{"formula": "ScAl7N8", "sg": "Cm", "case": "interstitial P, an ordered alloy", "xc": "DD-RSH-CAM", "remark": "a lower state may be missing; not converged with the cell's size; this method missed its lab check", "E_CBM - E(0/-1) [eV]": 2.24}
{"formula": "reaction Ti(N(CH3)2)2Cl2* → Ti(CH3NCH2)(N(CH3)2)Cl2* + H* on Al-terminated γ-TiAl(110) precovered with 5.8 C2H5 per nm²", "case": "1.37 nm² cell", "xc": "RPBE//rev-vdW-DF2", "remark": "the surface itself rearranges; may include a further rebuilding of the surface; the reactant is unbound in this method, so this means little", "barrier height from the adsorbed reactant to the transition state [eV]": 2.74}